Simulation summary

Formula, Symmetry, Case, Functional, Result
rhombohedral CdMg₄S₄Te, R3m, -1% biaxial strain in the (0001) plane, PBE+D3(BJ), calculated band-gap energy 0.60 eV
alpha-Zr, -, -1% uniaxial strain along [11-20], DFT-PBE, average transverse strain 0.287 %